{"formula": "Nb₉Ta₂", "sg": "C2/m, #12", "xc": "PET-OMat-S (machine-learned potential)", "formation energy [eV/atom]": 0.00}
{"formula": "wurtzite GaP", "case": "Co-for-Ga substitution, 1 in 18", "xc": "r²SCAN", "remark": "doubtful", "substitution energy [eV]": 1.59}
{"formula": "AgAu₈In₂", "sg": "Immm, #71", "case": "(001) surface, 17.7 Å film", "xc": "HSE06", "remark": "doubtful: it includes the strain energy of another functional's geometry", "surface energy [J/m2]": 0.84}
{"formula": "Cl₆Cs₂KRh", "sg": "Fm-3m, #225", "case": "(110) surface, 7.4 Å film", "xc": "HISS+SOC", "calculated smallest direct gap [eV]": 4.280}